Computed values

We ran transition-state theory on r²SCAN+rVV10 on one HCl molecule in amorphous SiO2 structure of typical density obtained via bond-switching moves (remark: not checked against measurements; the glass is a bond-switching model; uncertain by an order of magnitude or more; a real film may be far more permeable; in some cells the gas only turns or shifts at the saddle, or the top is approximate, as no saddle converged) and found that its common logarithm of the infinite-dilution permeability in mol m⁻¹ s⁻¹ Pa⁻¹ at T = 200 °C (median of 5 supercells) is -26.8, its common logarithm of the infinite-dilution permeability in mol m⁻¹ s⁻¹ Pa⁻¹ at T = 400 °C (median of 5 supercells) is -23.4 and its common logarithm of the infinite-dilution permeability in mol m⁻¹ s⁻¹ Pa⁻¹ at T = 900 °C (median of 5 supercells) is -19.9. When one Ar atom in vitreous Y2O3 is calculated with transition-state theory on r²SCAN on r²SCAN+rVV10 geometries (remark: not checked against measurements; a learned potential made the glass; uncertain by an order of magnitude or more; a real film may be far more permeable; in some cells a lower path may be missing, or the gas only turns or shifts at the saddle, or the barrier is only a lower bound for its path, or one of the path's saddles is unconfirmed, so the barrier may be too low, or what the saddle joins is unconfirmed, or the top is approximate, as no saddle converged), the common logarithm of the infinite-dilution permeability in mol m⁻¹ s⁻¹ Pa⁻¹ at T = 25 °C (median of 5 supercells) is -84.9, the common logarithm of the infinite-dilution permeability in mol m⁻¹ s⁻¹ Pa⁻¹ at T = 200 °C (median of 5 supercells) is -58.8 and the common logarithm of the infinite-dilution permeability in mol m⁻¹ s⁻¹ Pa⁻¹ at T = 400 °C (median of 5 supercells) is -45.6. When one Cl2 molecule in vitreous GeS2 (at the bottleneck of one simulation cell, centered 2.29 Å from the nearest atom of the unperturbed glass, shortest guest–host contact Cl···S 2.82 Å) is calculated with transition-state theory on r²SCAN+rVV10 (remark: not checked against measurements; a learned potential made the glass; for the intact gas, which may also react with the glass; uncertain by an order of magnitude or more; a real film may be far more permeable), the log₁₀ gas permeability in mol·m/(m²·s·Pa), that cell, dilute limit, 200 °C is -27.1 and the log₁₀ gas permeability in mol·m/(m²·s·Pa), that cell, dilute limit, 400 °C is -23.7. We ran transition-state theory on r²SCAN+rVV10 on one NO molecule in organosilicate glass (SiCOH) with one methyl group to each Si (modelled as Si22C22O33H66) (at one cell's bottleneck, centred 1.61 Å from the nearest atom of the undisturbed glass, closest contact O to H 2.47 Å) (remark: not checked against measurements; the glass is a bond-switching model; the search can miss sites where the gas takes an electron or reacts; what the saddle joins is unconfirmed; a lower path may be missing; the top is approximate, as no saddle converged; uncertain by an order of magnitude or more; a real film may be far more permeable) and found that its log₁₀ gas permeability in mol·m/(m²·s·Pa), that cell, dilute limit, 25 °C is -17.4, its log₁₀ gas permeability in mol·m/(m²·s·Pa), that cell, dilute limit, 200 °C is -16.4 and its log₁₀ gas permeability in mol·m/(m²·s·Pa), that cell, dilute limit, 400 °C is -15.9.